Calculated properties

a Ge vacancy near the interface of SiO2 on Si0.75Ge0.25(110) strained to Si, 4.6 Å into the Si0.75Ge0.25 from interface 2, at a site bonded to 4 Si by r2SCAN (remark: one site in one model; the defect moves or rebonds away from this site; the same calculation in HSE06 missed its lab check) -> transition level above valence band of Si0.75Ge0.25 (+1/-2) 0.18 eV
Pt on Si's site with added H near the HfO2/SiO2/Si0.75Ge0.25(001) interface, with Si0.75Ge0.25 strained to Si, 3.1 Å into the Si0.75Ge0.25 from interface 1, the upper (001) face of Si0.75Ge0.25 against SiO2 by HSE06 (remark: one site in one model; one charge is only metastable; not checked against measurements) -> transition level above valence band of Si0.75Ge0.25 (+1/0) -0.02 eV, transition level above valence band of Si0.75Ge0.25 (-1/-2) 1.18 eV